First-principles data

[MGGAC] Ca4NBiSe [Cmcm], Sn substituting for Bi, 1 in 4: net spin moment of the cell = 0.998 μB, largest spin moment on one atom = 0.338 μB